rubidium silver chromium selenide (Rb2AgCrSe4) (Fddd, no. 70)
functional: r2SCAN+rVV10
mean Bader charge (Rb): 0.81 e
mean Bader charge (Ag): 0.26 e
mean Bader charge (Cr): 1.16 e
mean Bader charge (Se): -0.76 e

Si (Cmcm, no. 63)
functional: r²SCAN
mean Bader charge (Si): 0.00 e

Zr-Ir-Pt compound Zr4IrPt (P4/mcc, no. 124)
functional: r²SCAN
mean Bader charge (Zr): 1.05 e
mean Bader charge (Ir): -2.25 e
mean Bader charge (Pt): -1.96 e

V-Rh-Pt compound V3Rh2Pt (Imma, no. 74)
functional: r²SCAN
mean Bader charge (V): 1.08 e
mean Bader charge (Rh): -0.99 e
mean Bader charge (Pt): -1.25 e

Y-Zn-Al compound Y3Zn3Al2 (Cmcm, no. 63)
functional: r²SCAN
mean Bader charge (Y): 1.53 e
mean Bader charge (Zn): -1.50 e
mean Bader charge (Al): -0.05 e

Al4C3OTi8 (P-3m1, no. 164)
functional: r²SCAN
mean Bader charge (Ti): 1.37 e
mean Bader charge (Al): -0.82 e
mean Bader charge (C): -2.05 e
mean Bader charge (O): -1.51 e

La-Ir-Zn compound La3IrZn3 (C2/m, no. 12)
functional: r²SCAN
mean Bader charge (La): 1.21 e
mean Bader charge (Ir): -1.62 e
mean Bader charge (Zn): -0.67 e

thallium yttrium actinium selenide (Tl3YAc2Se6) (C2/m, no. 12)
functional: r2SCAN+rVV10
mean Bader charge (Tl): 0.56 e
mean Bader charge (Y): 1.96 e
mean Bader charge (Ac): 1.99 e
mean Bader charge (Se): -1.27 e

calcium lanthanum tantalum nitride (CaLa2Ta2N6) (I4/mmm, no. 139)
functional: r²SCAN
mean Bader charge (Ca): 1.54 e
mean Bader charge (La): 1.90 e
mean Bader charge (Ta): 2.45 e
mean Bader charge (N): -1.70 e

C9H9NO5S (P-1, no. 2)
functional: r2SCAN+rVV10
mean Bader charge (C): 0.17 e
mean Bader charge (H): 0.28 e
mean Bader charge (O): -1.33 e
mean Bader charge (N): -1.37 e
mean Bader charge (S): 3.95 e

Sc-Ru-Cu compound Sc4Ru3Cu (P4/mmm, no. 123)
functional: r²SCAN
mean Bader charge (Sc): 1.48 e
mean Bader charge (Ru): -1.64 e
mean Bader charge (Cu): -1.00 e

Pt-Cu-Ga compound PtCuGa2 (P-1, no. 2)
functional: r²SCAN
mean Bader charge (Pt): -1.07 e
mean Bader charge (Cu): -0.02 e
mean Bader charge (Ga): 0.55 e